First-principles data

* hexagonal Hf₂PdN [P6₃/mmc]: PET-MAD-S 1.6 (machine-learned potential) (remark: without LO-TO splitting) top zone-centre optical mode 498 1/cm
* rhombohedral Mg₃Al₂O₆ [R3m]: r²SCAN (remark: without LO-TO splitting) top zone-centre optical mode 764 1/cm
* orthorhombic MnCo [Pmma], +1% biaxial strain in the (001) plane: r²SCAN (remark: without LO-TO splitting) top zone-centre optical mode 304 1/cm
* Ga2PSb [P-4m2]: r²SCAN (remark: without LO-TO splitting) top zone-centre optical mode 328 1/cm